neutral aqueous hydrolysis of Si(OH)₃–OSiH₃ (a cluster mimicking SiO₂) at the Si–O bond, in neat water with 6 additional explicit waters, associative route
functional: ωB97M-V/C-PCM//B3LYP-D4
remark: this method missed its lab check
G(reactant complex) − G(separated reactants) at 25 °C: 7.5 kJ mol⁻¹
Gibbs energy change from the separated reactants to the first intermediate (adduct) at 25 °C: 82.5 kJ mol⁻¹
Gibbs free energy of the second intermediate (adduct) relative to the separated reactants at 25 °C: 71.4 kJ mol⁻¹
relative free energy of the product complex (PC) at 25 °C, with the sum of the isolated reactants set to zero: 24.4 kJ mol⁻¹

the reaction CH3C(O)CH2O* → CH3C(CH2)O* + O* on Cu(111)
functional: RPBE//rev-vdW-DF2
remark: not checked against measurements
reaction energy E_rxn, non-interacting separate adsorbates: 0.58 eV